Computed values

Q: What does r2SCAN meta-GGA give for a (001)-oriented surface of Sc₃Au₂Ga₄ in C2/m, #12 (7.3 Å film)?
A: The average nearest-neighbour interatomic distance is 2.674 Å, the separation of the film's two opposite outermost atomic planes is 5.556 Å and the min. internuclear distance is 2.576 Å.

Task: estimate the HSE06 hybrid DFT result for a (010)-oriented surface of BaTiO₃ (barium titanate) in C2/c, #15 (10.8 Å film).
Answer: average nearest-neighbour interatomic distance 1.941 Å, separation of the film's two opposite outermost atomic planes 10.07 Å and min. internuclear distance 1.707 Å

Q: What does r2SCAN meta-GGA give for a (001)-oriented surface of AuBiAs in P2₁3, #198 (6.6 Å film)?
A: The average nearest-neighbour interatomic distance is 2.636 Å, the separation of the film's two opposite outermost atomic planes is 5.425 Å and the min. internuclear distance is 2.565 Å.

Task: estimate the HSE06 hybrid DFT result for a (100)-oriented surface of Cs₂CaI₄ in I4/mmm, #139 (15.1 Å film).
Answer: average nearest-neighbour interatomic distance 3.306 Å, separation of the film's two opposite outermost atomic planes 12.97 Å and min. internuclear distance 3.033 Å